ωB97X-D3(BJ) predicts that gaseous CH2⁺ (doublet, cation of: methylene) has a C–H distance (center to ligand) of 1.099 Å and a hydrogen–carbon–hydrogen angle of 141 deg.
ωB97X-D3(BJ) gives the transition state of the gas-phase abstraction Ir(MeCp)(cod) + CH3 → Ir(cyclo[CH2CH2CHCHCH2CHCHCH])(MeCp) + CH4 (doublet path; cod: 1,5-cyclooctadiene) a breaking C–H bond length of 1.28 Å, an order of the breaking carbon-hydrogen bond from Mayer analysis of 0.55, a distance between the C and H atoms of the bond being made of 1.44 Å and a Mayer bond order of the forming C-H bond of 0.49.
DFT-r2SCAN predicts that the C-H interstitial pair in Al2Cu (I4/mcm, no. 140) (modelled in a 96-site supercell of the θ phase) has a C–H distance in the lowest-energy configuration found of 2.95 Å.
ωB97X-D3(BJ) gives TS(Pt(CH3)2(CO)2 + H → Pt(CH2)(CH3)(CO)2 + H2, gas-phase abstraction) (doublet PES) a breaking C–H bond length of 1.34 Å, an order of the breaking carbon-hydrogen bond from Mayer analysis of 0.49, a H–H bond-forming distance of 0.96 Å and a Mayer bond order (MBO) of the H–H bond being formed of 0.47.
ωB97X-D3(BJ) gives the gas-phase abstraction Ru(chd)(CO)3 + H → Ru(cyclo[CH2CHCHCHCHCH])(CO)3 + H2 (chd: 1,3-cyclohexadiene) a first reactant's reacting C–H bond length of 1.10 Å, a C–H Mayer bond order in the first reactant (reacting bond) of 0.94, a Hirshfeld charge of Ru in the first reactant of 0.28 e and a Hirshfeld atomic charge of the carbon at the reaction centre in the first reactant of -0.08 e.
ωB97X-D3(BJ) predicts that gaseous CHFCl⁺ (singlet, cation of: chlorofluoromethyl radical) has a r(C-H) of 1.095 Å, a r(C-F) of 1.252 Å, a r(C-Cl) of 1.603 Å, an angle subtended at C by Cl and F of 121 deg, an angle subtended at C by Cl and H of 123 deg and an angle subtended at C by F and H of 117 deg.
ωB97X-D3(BJ) predicts that the transition state of the gas-phase oxidative addition RhCp + CH4 → RhH(CH3)Cp (singlet pathway, elementary step 2 of 2) has a C–H distance (bond broken in the reaction) of 1.40 Å, a carbon-hydrogen bond order from Mayer analysis for the bond that the reaction breaks of 0.46, a separation of the rhodium and carbon atoms between which the reaction forms a bond of 2.15 Å, a bond order (Mayer) of the Rh–C bond formed on going from reactants to products of 0.59, a separation of the rhodium and hydrogen atoms between which the reaction forms a bond of 1.59 Å and a bond order (Mayer) of the Rh–H bond formed on going from reactants to products of 0.54.
ωB97X-D3(BJ) gives the gas-phase abstraction Ni(acac)2 + CH3 → Ni(CH3C(O)CHC(CH2)O)(acac) + CH4 (acac: acetylacetonate) (remark: a ground state's spin is unsure) a first reactant's reacting C–H bond length of 1.10 Å, a C–H Mayer bond order in the first reactant (reacting bond) of 0.96, a Hirshfeld charge of Ni in the first reactant of 0.42 e and a Hirshfeld atomic charge of the carbon at the reaction centre in the first reactant of -0.12 e.
ωB97X-D3(BJ) gives the gas-phase abstraction Al(CH3CH(CH3)O)(CH3)2 + OH → Al(CH3C(CH3)O)(CH3)2 + H2O a first reactant's reacting C–H bond length of 1.11 Å, a C–H Mayer bond order in the first reactant (reacting bond) of 0.92, a Hirshfeld charge of Al in the first reactant of 0.61 e and a Hirshfeld atomic charge of the carbon at the reaction centre in the first reactant of 0.03 e.
ωB97X-D3(BJ) gives the transition state of the gas-phase abstraction Si(CH3)3(N(CH3)2) + OH → Si(CH2)(CH3)2(N(CH3)2) + H2O (doublet PES) a breaking C–H bond length of 1.24 Å, an order of the breaking carbon-hydrogen bond from Mayer analysis of 0.62, a distance between the O and H atoms of the bond being made of 1.29 Å and a Mayer bond order of the forming O-H bond of 0.40.
ωB97X-D3(BJ) predicts that the reactant complex of the gas-phase reaction Al(CH3)3 + Si(O)(OSiH3)3 → Al(CH2)(CH3)2 + Si(OH)(OSiH3)3 (doublet; second reactant: a molecular model of a non-bridging oxygen, which is an Si-O radical; surface modeled: silica) has a C–H distance (bond broken in the reaction) of 1.09 Å, a carbon-hydrogen bond order from Mayer analysis for the bond that the reaction breaks of 0.94, a separation of the oxygen and hydrogen atoms between which the reaction forms a bond of 3.04 Å and a bond order (Mayer) of the O–H bond formed on going from reactants to products of 0.00.
ωB97X-D3(BJ) predicts that gaseous CH2F⁻ (singlet, anion of: fluoromethyl radical) has a C–H distance (center to ligand) of 1.114 Å, a r(C-F) of 1.500 Å, an angle subtended at C by F and H of 102 deg and a hydrogen–carbon–hydrogen angle of 104 deg.
PBE0-D3(BJ) predicts that gaseous SiF3CH3 has a C-H bond distance of 1.09 Å, a Si-C bond distance of 1.83 Å and a Si-F bond distance of 1.58 Å.
ωB97X-D3(BJ) predicts that the gas-phase reaction of Co(CO)2(NO) with CH4 giving the oxidative-addition product CoH(CH3)(CO)2(NO) (remark: spin-contaminated; a species has a lower, rearranged form; the path may end in a higher isomer of the product) has a distance in the product between the formerly bonded C and H atoms of 3.52 Å, a MBO(C···H) for the cleaved bond in the product of 0.06, a r(Co–C) for the bond formed in the product of 2.03 Å, a BO_Mayer(Co–C) of the new bond in the product of 0.83, a r(Co–H) for the bond formed in the product of 1.50 Å and a BO_Mayer(Co–H) of the new bond in the product of 0.69.
ωB97X-D3(BJ) predicts that the reactant complex of the gas-phase abstraction Cu(acac)2 + CH3 → Cu(CH3C(O)CHC(CH2)O)(acac) + CH4 (triplet; acac: acetylacetonate) has a C–H distance (bond broken in the reaction) of 1.10 Å, a carbon-hydrogen bond order from Mayer analysis for the bond that the reaction breaks of 0.95, a separation of the carbon and hydrogen atoms between which the reaction forms a bond of 4.56 Å and a bond order (Mayer) of the C–H bond formed on going from reactants to products of 0.00.
ωB97X-D3(BJ) predicts that the reactant complex of the gas-phase abstraction Ni(EtCp)2 + H → Ni(cyclo[C(CH2CH2)CHCHCHCH])(EtCp) + H2 (doublet) has a C–H distance (bond broken in the reaction) of 1.10 Å, a carbon-hydrogen bond order from Mayer analysis for the bond that the reaction breaks of 0.96, a hydrogen–hydrogen distance for the bond formed by the reaction of 2.80 Å and a Mayer bond index for the H-H bond formed by the reaction of 0.00.
ωB97X-D3(BJ) predicts that the gas-phase abstraction Ti(N(CH3)2)4 + H → Ti(CH3NCH2)(N(CH3)2)3 + H2 has a first reactant's reacting C–H bond length of 1.11 Å, a C–H Mayer bond order in the first reactant (reacting bond) of 0.94, a Hirshfeld charge of Ti in the first reactant of 0.51 e and a Hirshfeld atomic charge of the carbon at the reaction centre in the first reactant of -0.06 e.
ωB97X-D3(BJ) predicts that the gas-phase abstraction Rh(acac)(cod) + OH → Rh(CH3C(O)CHC(CH2)O)(cod) + H2O (acac: acetylacetonate, cod: 1,5-cyclooctadiene) has a first reactant's reacting C–H bond length of 1.10 Å, a C–H Mayer bond order in the first reactant (reacting bond) of 0.96, a Hirshfeld charge of Rh in the first reactant of 0.34 e and a Hirshfeld atomic charge of the carbon at the reaction centre in the first reactant of -0.12 e.
ωB97X-D3(BJ) predicts that the gas-phase abstraction Ru(CH2CHCHCH2)(PhEt) + Cl → Ru(cyclo[C(CH2CH2)CHCHCHCHCH])(CH2CHCHCH2) + HCl (PhEt: ethylbenzene) has a first reactant's reacting C–H bond length of 1.10 Å, a C–H Mayer bond order in the first reactant (reacting bond) of 0.97, a Hirshfeld charge of Ru in the first reactant of 0.32 e and a Hirshfeld atomic charge of the carbon at the reaction centre in the first reactant of -0.12 e.
ωB97X-D3(BJ) gives the reactant complex of the gas-phase abstraction Ni(tmeda)Cl2 + OH → Ni(CH3N(CH3)CH2CHN(CH3)CH3)Cl2 + H2O (doublet; tmeda: tetramethylethylenediamine) (remark: spin-contaminated) a C–H distance (bond broken in the reaction) of 1.10 Å, a carbon-hydrogen bond order from Mayer analysis for the bond that the reaction breaks of 0.91, a separation of the oxygen and hydrogen atoms between which the reaction forms a bond of 2.44 Å and a bond order (Mayer) of the O–H bond formed on going from reactants to products of 0.00.
ωB97X-D3(BJ) predicts that gaseous CH2ClI⁺ (doublet, cation of: chloroiodomethane) has a C–H distance (center to ligand) of 1.085 Å, a r(C-Cl) of 1.752 Å, a r(C-I) of 2.123 Å, an angle subtended at C by Cl and H of 112 deg, an angle subtended at C by Cl and I of 94 deg and a hydrogen–carbon–hydrogen angle of 116 deg.
ωB97X-D3(BJ) gives the reactant complex of the gas-phase abstraction Ru(PhEt)(chd) + H → Ru(cyclo[C(CH2CH2)CHCHCHCHCH])(chd) + H2 (doublet; PhEt: ethylbenzene, chd: 1,3-cyclohexadiene) a C–H distance (bond broken in the reaction) of 1.10 Å, a carbon-hydrogen bond order from Mayer analysis for the bond that the reaction breaks of 0.97, a hydrogen–hydrogen distance for the bond formed by the reaction of 4.12 Å and a Mayer bond index for the H-H bond formed by the reaction of 0.00.
ωB97X-D3(BJ) gives the gas-phase reaction of Ru(CO)3 with CH4 giving the oxidative-addition product RuH(CH3)(CO)3 a distance in the product between the formerly bonded C and H atoms of 2.77 Å, a MBO(C···H) for the cleaved bond in the product of 0.00, a r(Ru–C) for the bond formed in the product of 2.13 Å, a BO_Mayer(Ru–C) of the new bond in the product of 0.80, a r(Ru–H) for the bond formed in the product of 1.54 Å and a BO_Mayer(Ru–H) of the new bond in the product of 0.90.
ωB97X-D3(BJ) predicts that the transition state of the gas-phase abstraction Ni(EtCp)2 + OH → Ni(cyclo[C(CHCH3)CHCHCHCH])(EtCp) + H2O (doublet PES) has a breaking C–H bond length of 1.18 Å, an order of the breaking carbon-hydrogen bond from Mayer analysis of 0.71, a distance between the O and H atoms of the bond being made of 1.57 Å and a Mayer bond order of the forming O-H bond of 0.29.
ωB97X-D3(BJ) gives the transition state of the gas-phase abstraction Mo(PhEt)2 + H → Mo(cyclo[C(CHCH3)CHCHCHCHCH])(PhEt) + H2 (doublet path; PhEt: ethylbenzene) a breaking C–H bond length of 1.32 Å, an order of the breaking carbon-hydrogen bond from Mayer analysis of 0.50, a H–H bond-forming distance of 0.97 Å and a Mayer bond order (MBO) of the H–H bond being formed of 0.47.
ωB97X-D3(BJ) gives the gas-phase abstraction Ni(tmeda)Cl2 + OH → Ni(CH3N(CH3)CH2CHN(CH3)CH3)Cl2 + H2O (tmeda: tetramethylethylenediamine) a first reactant's reacting C–H bond length of 1.11 Å, a C–H Mayer bond order in the first reactant (reacting bond) of 0.93, a Hirshfeld charge of Ni in the first reactant of 0.28 e and a Hirshfeld atomic charge of the carbon at the reaction centre in the first reactant of -0.02 e.
ωB97X-D3(BJ) gives the reactant complex of the gas-phase abstraction Ni(acac)2 + OH → Ni(CH3C(O)CHC(CH2)O)(acac) + H2O (quartet; acac: acetylacetonate) a C–H distance (bond broken in the reaction) of 1.10 Å, a carbon-hydrogen bond order from Mayer analysis for the bond that the reaction breaks of 0.95, a separation of the oxygen and hydrogen atoms between which the reaction forms a bond of 4.50 Å and a bond order (Mayer) of the O–H bond formed on going from reactants to products of 0.00.
ωB97X-D3(BJ) predicts that the transition state of the gas-phase oxidative addition Rh(acac) + CH4 → RhH(acac)(CH3) (triplet path; acac: acetylacetonate) has a breaking C–H bond length of 1.72 Å, an order of the breaking carbon-hydrogen bond from Mayer analysis of 0.26, a distance between the Rh and C atoms of the bond being made of 2.06 Å, a Mayer bond order of the forming Rh-C bond of 0.84, a distance between the Rh and H atoms of the bond being made of 1.56 Å and a Mayer bond order of the forming Rh-H bond of 0.74.